DFT results

When CsO4OsRb (space group I-4, tetragonal) is calculated with HSE06 hybrid DFT, the shear modulus (Hill average) is 3.42 GPa, the Young's modulus (Hill average) is 9.50 GPa, the energy of mixing from Rb2OsO4 and Cs2OsO4 in the I-42m structure is -0.283 meV/atom, the Poisson's ratio (Hill average) is 0.391, the longitudinal speed of sound in a polycrystal is 2.171 km/s and the transverse speed of sound in a polycrystal is 0.920 km/s.
We ran PET-OMat-S (machine-learned potential) on CdGeK2S3Se (space group Cm, monoclinic) and found that its shear modulus (Hill average) is 10.76 GPa, its Young's modulus (Hill average) is 27.72 GPa, its highest zone-centre vibration of the computed cell is 351.5 cm⁻¹, its energy of mixing from K2CdGeSe4 and K2CdGeS4 in the I-42m structure is 3.212 meV/atom, its Poisson's ratio (Hill average) is 0.288 and its longitudinal speed of sound in a polycrystal is 3.254 km/s.